## CrRu2 in C2/m, #12, ε_biax = -1.2% in the (001) plane
rev-vdW-DF2 results
density of states within about 0.2 eV of the Fermi energy: 1.039 states/eV per atom